Simulation summary

BaSrTa2Ir2 [P4mm]; PET-MAD-S 1.6 (machine-learned potential); energy relative to the composition-weighted average of SrTaIr and BaTaIr in their P4/nmm forms 10.87 meV atom⁻¹